Calculated properties

Formula; Space group; lab value; Theory; Result
rhombohedral titanium trifluoride; -; -; DFT (PBE); m_spin(Ti) 0.72 μB
β-AuTi₃; Pm-3n, No. 223; -; rev-vdW-DF2; m_spin(Ti) 0.00 μB
B2 CoTi; -; -; revPBE; "m_spin(Ti) 0.07 μB; m_spin(Co) 1.04 μB"
B19 TiPd; Pmma; -; BEEF-vdW; m_spin(Ti) 0.00 μB
L21 InTiPd₂; -; -; r2SCAN+rVV10; m_spin(Ti) 0.00 μB
titanium(III) oxychloride (TiOCl); Pmmn, No. 59; -; BEEF-vdW; m_spin(Ti) 0.67 μB
L10 RhTi; -; -; revTPSS; m_spin(Ti) 0.00 μB
B2 TiNi; Pm-3m; -; vdW-DF3-opt2; "m_spin(Ti) 0.00 μB; m_spin(Ni) 0.00 μB"
half-Heusler titanium cobalt antimonide; -; -; BEEF-vdW; "m_spin(Ti) 0.00 μB; m_spin(Co) 0.00 μB"
Mn5Si3-type pentatitanium trisilicide; -; -; AM05; m_spin(Ti) 0.00 μB
corundum-type titanium(III) oxide; R-3c, No. 167; -; r2SCAN0; m_spin(Ti) 0.68 μB
half-Heusler NiTiSb; -; -; r2SCANh; m_spin(Ti) 0.66 μB
TiMn2; P63/mmc; -; DFT (PBE); "m_spin(Ti) 0.00 μB; m_spin(Mn) 0.00 μB"
γ-titanium aluminide; -; -; MS2; m_spin(Ti) 0.37 μB
A15 IrTi₃; Pm-3n, No. 223; -; PBE+D3; m_spin(Ti) 0.00 μB
Na2Ti2As2O; I4/mmm; -; vdW-DF-cx; m_spin(Ti) 0.06 μB
perovskite TiYO₃; Pnma, No. 62; ordered moment 0.77 μB (powder, for Ti, low temperature, neutron diffraction); HSE06+D3; m_spin(Ti) 0.66 μB